DFT results

Q: What does HSE06 on r2SCAN geometries give for interstitially incorporated Ru in amorphous HfSiO4 (in charge state +3, EF = (E_VBM + E_CBM)/2, averaged over the most favourable site per cell) (remark: not checked against measurements; a learned potential made the glass)?
A: The insertion energy relative to an isolated Ru atom is -2.13 eV.

Q: What does r2SCAN give for Ag at the Ru position in RuAl (ruthenium aluminide) in Pm-3m (remark: not checked against measurements)?
A: The defect formation energy of dissolved Ag, chemical potentials fixed by bulk Ag and bulk Ru is 0.58 eV.

Q: What does r2SCAN on r2SCAN+rVV10 geometries give for one CH4 molecule in BPSG (Si28B6P4O75 model, Si:B:P = 14:3:2) (most stable site in a single supercell, center 2.88 Å from the nearest unperturbed host atom, shortest guest–host distance d(H–O) = 2.61 Å) (remark: not checked against measurements; the glass is a bond-switching model)?
A: The incorporation energy relative to the isolated gas species (negative if bound) is 0.05 eV.

Task: estimate the r2SCAN result for an added sodium atom in amorphous SiO2 of normal density made by bond switching (in charge state +1, EF = (E_VBM + E_CBM)/2, averaged over the most favourable site per cell) (remark: not checked against measurements; the glass is a bond-switching model).
Answer: solution energy referenced to bulk Na -1.81 eV and insertion energy relative to an isolated Na atom -2.89 eV

Task: estimate the PBEsol on r2SCAN geometries result for an extra Cu atom in densified amorphous SiO2 (total cell charge 0, mean over cells of the lowest-energy site) (remark: not checked against measurements; the glass is a bond-switching model).
Answer: solution energy referenced to bulk Cu 3.43 eV and insertion energy relative to an isolated Cu atom -0.65 eV

Q: What does rev-vdW-DF2 on r2SCAN+rVV10 geometries give for one He atom in amorphous SiO2 (low density) (most stable site in a single supercell, center 3.11 Å from the nearest unperturbed host atom, shortest guest–host distance d(He–O) = 3.12 Å) (remark: not checked against measurements; the glass is a bond-switching model)?
A: The incorporation energy relative to the isolated gas species (negative if bound) is -0.05 eV.

Q: What does HSE06 on r2SCAN geometries give for an interstitial Co solute atom in hydrogenated amorphous silicon carbonitride SiCN:H (39% H) (total cell charge 0, mean over cells of the lowest-energy site) (remark: not checked against measurements; the glass is a bond-switching model)?
A: The insertion energy relative to an isolated Co atom is -1.71 eV.

Task: estimate the r2SCAN+rVV10 on rescaled r2SCAN geometries result for interstitial F in Ru in P63/mmc (most stable site, F next to 4 Ru, F taken from F2 gas) (remark: not checked against measurements).
Answer: dissolution energy neglecting zero-point vibrations 3.14 eV and energy of solution corrected for zero-point vibrations using r2SCAN frequencies 3.20 eV

Q: What does RPBE on r2SCAN geometries give for In at the Ti position in TiAl3 (titanium trialuminide) in I4/mmm (chemical-potential range limited by precipitation of the pure elements or by vacancies forming spontaneously, without other compounds as competing phases) (remark: not checked against measurements)?
A: The heat of solution of bulk indium at the Ti-rich limit is 3.01 eV and the heat of solution of bulk indium at the Al-rich limit is 1.46 eV.

Q: What does r2SCAN on r2SCAN+rVV10 geometries give for one HF molecule in non-crystalline SiO2 with 1 mol of OH per 6 mol of Si (simulation cell Si36O75H6) (most stable site in a single supercell, center 2.51 Å from the nearest unperturbed host atom, shortest guest–host distance d(H–O) = 1.81 Å) (remark: not checked against measurements; the glass is a bond-switching model)?
A: The incorporation energy relative to the isolated gas species (negative if bound) is -0.43 eV.

Q: What does optB86b-vdW on r2SCAN geometries give for Au at the W position in WSi2 (tungsten disilicide) in I4/mmm (chemical-potential range limited by precipitation of the pure elements or by vacancies forming spontaneously, without other compounds as competing phases) (remark: not checked against measurements; may not be converged with the cell's size)?
A: The heat of solution of bulk gold at the W-rich limit is 3.66 eV and the heat of solution of bulk gold at the Si-rich limit is 2.74 eV.

Q: What does PBE0-D3(BJ) on r2SCAN+rVV10 geometries give for one CO2 molecule in amorphous SiBCN with 8% H (modelled as Si28B24N54C8H10) (at one cell's lowest site, centred 3.12 Å from the nearest atom of the undisturbed glass, closest contact O to H 2.53 Å) (remark: not checked against measurements; the glass is a bond-switching model; for the intact gas, which may also react with the glass)?
A: The incorporation energy relative to the isolated gas species (negative if bound) is -0.58 eV.

Task: estimate the HSE06 on r2SCAN geometries result for an additional Cd atom in F-doped silica glass (SiOF) with 7% F (in charge state +1, EF = (E_VBM + E_CBM)/2, averaged over the most favourable site per cell) (remark: not checked against measurements; the glass is a bond-switching model).
Answer: insertion energy relative to an isolated Cd atom 0.63 eV

Q: What does RPBE on r2SCAN geometries give for Ni on Ta's site in TiTaN2 in I41/amd (an ordered alloy) (remark: not checked against measurements)?
A: The defect formation energy of dissolved Ni, chemical potentials fixed by bulk Ni and bulk Ta is 1.76 eV.

Q: What does PBEsol on r2SCAN geometries give for interstitially incorporated La in amorphous SiO2 (in charge state +1, EF = (E_VBM + E_CBM)/2, averaged over the most favourable site per cell) (remark: not checked against measurements; a learned potential made the glass)?
A: The solution energy referenced to bulk La is -1.30 eV and the insertion energy relative to an isolated La atom is -6.05 eV.

Task: estimate the RPBE on r2SCAN geometries result for interstitially incorporated Ta in amorphous Ti37Al27C36 (seeded in the largest open-volume sites and relaxed, site-averaged) (remark: not checked against measurements; a learned potential made the glass).
Answer: solution energy referenced to bulk Ta 0.06 eV

Task: estimate the r2SCAN result for a single Ca impurity in carbon-doped silicon oxide (SiCOH) with 25% CH2 bridging (total cell charge 0, mean over cells of the lowest-energy site) (remark: not checked against measurements; the glass is a bond-switching model).
Answer: solution energy referenced to bulk Ca -0.11 eV and insertion energy relative to an isolated Ca atom -2.21 eV

Task: estimate the PBEsol on r2SCAN geometries result for an extra In atom in OSG (SiCOH) with a methyl group on every Si (total cell charge 0, mean over cells of the lowest-energy site) (remark: not checked against measurements; the glass is a bond-switching model).
Answer: solution energy referenced to bulk In 2.40 eV and insertion energy relative to an isolated In atom -0.33 eV

Task: estimate the RPBE on r2SCAN geometries result for Zn on Si's site in TiSi2 in Fddd (remark: not checked against measurements).
Answer: defect formation energy of dissolved Zn, chemical potentials fixed by bulk Zn and bulk Si 1.06 eV

Q: What does r2SCAN+rVV10 on r2SCAN geometries give for an extra Mo atom in amorphous GeO2 (charge +1, Fermi level at mid-gap, mean over cells' lowest sites) (remark: not checked against measurements; a learned potential made the glass)?
A: The solution energy referenced to bulk Mo is -0.82 eV and the insertion energy relative to an isolated Mo atom is -6.81 eV.

Q: What does r2SCAN+rVV10 give for one Kr atom in porous low-k organosilicate glass (SiCOH) with two methyl groups per three Si atoms (simulated as Si27C18O45H54) (most stable site in a single supercell, center 3.13 Å from the nearest unperturbed host atom, shortest guest–host distance d(Kr–H) = 3.15 Å) (remark: not checked against measurements; the glass is a bond-switching model)?
A: The incorporation energy relative to the isolated gas species (negative if bound) is -0.20 eV and the ZPE correction to E_sol is 0.00 eV.

Task: estimate the PBEsol on r2SCAN geometries result for Cu at the C position in AlTa2C in P6_3/mmc (remark: not checked against measurements).
Answer: heat of solution of copper (references: bulk Cu, diamond-phase carbon) 5.07 eV

Task: estimate the r2SCAN result for C trapped at a vacancy of Ir in IrSi in Pnma (C next to 3 Si and 1 Ir, including the vacancy's formation, C taken from diamond, removed Ir referred to the pure element) (remark: not checked against measurements).
Answer: dissolution energy neglecting zero-point vibrations 3.86 eV

Q: What does PBEsol on rescaled r2SCAN geometries give for B in an interstitial position in Ir (iridium) in Fm-3m (B at the most stable site, with 6 Ir neighbors, α-rhombohedral boron reference) (remark: the same calculation in r2SCAN missed its lab check on heats of solution)?
A: The dissolution energy neglecting zero-point vibrations is 1.06 eV.

Q: What does r2SCAN give for Si at the Al position in Al3Sc (scandium trialuminide) in Pm-3m (chemical-potential range limited by precipitation of the pure elements or by vacancies forming spontaneously, without other compounds as competing phases) (remark: not checked against measurements)?
A: The heat of solution of bulk silicon at the Al-rich limit is 0.41 eV and the heat of solution of bulk silicon at the Sc-rich limit is -0.24 eV.

Task: estimate the r2SCAN result for Au on N's site in HfN in Fm-3m (remark: not checked against measurements).
Answer: heat of solution of gold (references: bulk Au, N2) 8.01 eV

Q: What does HSE06 on r2SCAN geometries give for interstitially incorporated Bi in amorphous SiO2 (in charge state -1, EF = (E_VBM + E_CBM)/2, averaged over the most favourable site per cell) (remark: not checked against measurements; a learned potential made the glass)?
A: The insertion energy relative to an isolated Bi atom is 2.80 eV.

Q: What does PBEsol on r2SCAN geometries give for an extra Ru atom in OSG (SiCOH) with a methyl group on every Si (total cell charge 0, mean over cells of the lowest-energy site) (remark: not checked against measurements; the glass is a bond-switching model)?
A: The solution energy referenced to bulk Ru is 4.32 eV and the insertion energy relative to an isolated Ru atom is -3.45 eV.

Task: estimate the RPBE on r2SCAN geometries result for Si at the Cu position in CuAl2 (copper dialuminide) in I4/mcm (chemical-potential range limited by precipitation of the pure elements or by vacancies forming spontaneously, without other compounds as competing phases) (remark: not checked against measurements).
Answer: heat of solution of bulk silicon at the Cu-rich limit 0.72 eV and heat of solution of bulk silicon at the Al-rich limit 0.27 eV

Q: What does rev-vdW-DF2 on r2SCAN+rVV10 geometries give for one Kr atom in OSG network (SiCOH) of composition Si32C16O48H32 whose bridging units are 25% CH2 (most stable site in a single supercell, center 2.74 Å from the nearest unperturbed host atom, shortest guest–host distance d(Kr–H) = 2.86 Å) (remark: not checked against measurements; the glass is a bond-switching model)?
A: The incorporation energy relative to the isolated gas species (negative if bound) is -0.23 eV.

Task: estimate the DD-PBE0 on r2SCAN geometries result for interstitially incorporated Sb in amorphous InGaZnO4 (in charge state +5, EF = (E_VBM + E_CBM)/2, averaged over the most favourable site per cell) (remark: not checked against measurements; a learned potential made the glass).
Answer: insertion energy relative to an isolated Sb atom -5.61 eV

Task: estimate the HSE06 on r2SCAN geometries result for interstitially incorporated Ru in amorphous Al3O3N (in charge state -1, EF = (E_VBM + E_CBM)/2, averaged over the most favourable site per cell) (remark: not checked against measurements; a learned potential made the glass).
Answer: insertion energy relative to an isolated Ru atom 0.00 eV